Simulation summary

r2SCAN+D4 run on orthorhombic praseodymium uranium telluride (PrUTe6) (space group Amm2, No. 38) (remark: 4f moments left out; the magnetic order is undecided) finished: largest atomic magnetic moment = 2.61 μ_B, μ0M = 0.13 T, magnitude of the spin polarization at the Fermi level = 68 %, ferromagnetic stabilization energy relative to the lowest competing magnetic order = 0.0 meV per magnetic atom
r2SCAN+rVV10 run on tetragonal copper zinc indium sulfide (Cu2ZnIn2S5) (space group I-42d, No. 122), (107) face (remark: may be polar) finished: surface energy per unit area = 0.80 J m⁻²